First-principles data

| crystal | theory | remark | result |
|---|---|---|---|
| Zr55Ta25Si20 glass | r2SCAN | a learned potential made the glass; this method failed its lab check | total thermal conductivity κ_tot at 600 K 8.94 W/mK |
| Zr0.75Mo0.25 glass | r2SCAN | a learned potential made the glass; this method failed its lab check | total thermal conductivity κ at 300 K 6.04 W/mK; electron thermal conductivity at 300 K 5.41 W/mK; κL(300 K) 0.63 W/mK |